Calculated properties

crystal  symmetry  system  theory  remark  result
Ca2Pd5PtAl4  Cmmm  -  HSEsol  doubtful  density of electronic states g(E) within roughly 0.4 eV on either side of the Fermi level 0.204 states/eV per atom
calcium manganese antimonide (CaMn₂Sb₂)  P3̄m1, trigonal  (112̄0) surface, 4.2 Å film  DFT-PBEsol  not the ground state  surface formation energy 0.69 J/m^2
Ba2Lu2CuAgS6  Amm2  -  DFT-HSE06  -  onset of the high-absorption region (α ≥ 10/μm) 3.959 eV; spectral reflectance at 589 nm 21.11 %; real part of the complex refractive index at 589 nm 2.700; extinction coefficient at 589 nm 0.000; real part of the complex refractive index at 193 nm 2.286; extinction coefficient at 193 nm 1.636
hafnium niobium tin sulfide (HfNbSn₂S₈)  Pm, monoclinic  -  r2SCAN+SOC  -  density of electronic states g(E) within roughly 0.4 eV on either side of the Fermi level 0.265 states/eV per atom
cesium lead thallium bromide (CsPbTlBr₆)  P312, trigonal  (112̄0) surface, 7.5 Å film  r2SCAN+rVV10  doubtful: it includes the strain energy of another functional's geometry  surface formation energy 0.11 J/m^2
magnesium hafnium carbide (MgHf₂C)  R3m, rhombohedral  Cl_C defect, 1 in 7  r2SCAN+SOC  -  density of electronic states g(E) within roughly 0.4 eV on either side of the Fermi level 0.541 states/eV per atom
manganese silicide (Mn₅Si)  P4/mmm, tetragonal  -  DFT-PBEsol  -  net spin moment 0.44 μB per atom
barium gadolinium oxide (BaGdO₂)  C2/m, monoclinic  -  PET-OMat-S (machine-learned potential)  -  atomic volume 17.9 Å^3/atom
cesium gold bromide (Cs₂AuBr₇)  I4/mmm, tetragonal  -  DFT-HSE06  doubtful  orientationally averaged effective hole mass (harmonic average) 0.937 m0
Ga3Al2NP4  -  (010) film, about 8 Å thick (on the ordered crystal's own axes), with Sb for the outermost P  DFT-HSE06  -  E_vac − E_CBM 3.62 eV
As₂CdO₇Zn  P1, triclinic  -  DFT-r2SCAN  -  orientationally averaged effective hole mass (harmonic average) 1.800 m0
Ni2HfGe2  I4/mmm  (100) surface, 3.8 Å film  DFT-r2SCAN  -  surface formation energy 1.68 J/m^2
scandium gallium oxide (Sc₃GaO₆)  Cmc2₁, orthorhombic  Cd_Ga defect, 1 in 4  DFT-r2SCAN  -  total spin magnetic moment of the cell 1 μB; max. atomic spin moment ms 0.339 μB
titanium(IV) oxide-II  Pbcn, orthorhombic  Re_Ti defect, 1 in 8  DFT-HSE06  -  cell length a 4.533 Å; lattice constant b 5.510 Å; lattice parameter c 4.921 Å; mean distance between the dopant and its 6 nearest neighbours 2.001 Å; per-atom volume change ΔV/V0 1.337 %
platinum indium antimonide (Pt₃In₂Sb)  Cmcm, orthorhombic  (010) surface, 3.5 Å film  DFT-r2SCAN  -  mean nearest-neighbour distance 2.647 Å; geometric slab thickness excluding atomic radii 2.964 Å; shortest interatomic distance d_min 2.607 Å
hexagonal chromium heminitride  -  -  SCAN  -  density of electronic states g(E) within roughly 0.4 eV on either side of the Fermi level 1.027 states/eV per atom
lithium magnesium nickel hydride (Li₂MgNi₃H₉)  P3̄m1, trigonal  -  DFT-PBEsol  -  density of electronic states g(E) within roughly 0.4 eV on either side of the Fermi level 0.134 states/eV per atom; ΔE_mix vs. Pm3̄m LiNiH₃ and Pm3̄m MgNiH₃ -22.90 meV per atom
lanthanum ruthenium telluride (La₃RuTe₂)  I4/mmm, tetragonal  Ba_La defect (6-fold site), 1 in 15  DFT-r2SCAN  -  cell length a 4.552 Å; lattice parameter c 18.85 Å; mean distance between the dopant and its 6 nearest neighbours 3.669 Å; per-atom volume change ΔV/V0 0.889 %
Ag₂Au₂Mg₂ScZr  P4̄m2, tetragonal  Na_Zr defect, 1 in 4  DFT-PBEsol  -  substitutional energy 0.93 eV
thallium cadmium chromium chloride (TlCdCrCl₆)  P312, trigonal  (112̄0) surface, 13.0 Å film  optB88-vdW  -  max. atomic spin moment ms 2.792 μB
hexagonal zirconium(II) oxide  P6̄2m, hexagonal  Ag_Zr defect (6-fold site), 1 in 18  DFT-PBEsol  -  substitutional energy 4.75 eV
palladium lead fluoride (PdPbF₆)  R3̄m, rhombohedral  -  r2SCAN50  -  computed largest energy gap near the Fermi level 6.437 eV; computed highest occupied to lowest unoccupied eigenvalue gap 6.437 eV
zirconium zinc cadmium oxide (Zr₈Zn₃CdO₂)  P1, triclinic  -  HSE12s  -  density of electronic states g(E) within roughly 0.4 eV on either side of the Fermi level 0.573 states/eV per atom; ΔE_mix vs. C2/m Zr₄Zn₂O and C2/m Zr₄Cd₂O 10.01 meV per atom
(100)-oriented La₂MgO₆Si surface  I4/m, tetragonal  5.4 Å film  optPBE-vdW  -  E_vac − E_CBM 2.44 eV